Calculated properties

Crystal & Symmetry & System & Functional & Remark & Result \\
\hline
intermetallic LaTiPt$_{2}$Zn & #119 & (100)-plane biaxial strain: +0.75% & r2SCAN & - & wavenumber of the lowest-lying optical phonon at the Brillouin zone centre (negative if imaginary) 75.84 cm-1 \\
Pb$_{3}$CdSeTe$_{3}$ & #38 & - & GFN1-xTB (tight binding) & doubtful: it relaxed to a cell whose proportions differ from the given one's by over 8% & incompressibility 74 GPa \\
Cu$_{2}$HgTiSSe$_{3}$ & #8 & - & SevenNet-l3i5+D3(BJ) (machine-learned potential) & - & wavenumber of the lowest-lying optical phonon at the Brillouin zone centre (negative if imaginary) 28.14 cm-1 \\
CsHO & #36 & (001)-plane biaxial strain: +3% & MACE-MPA-0 (machine-learned potential) & without LO-TO splitting & highest phonon wavenumber at q = 0 (without LO–TO splitting) 3618 cm-1 \\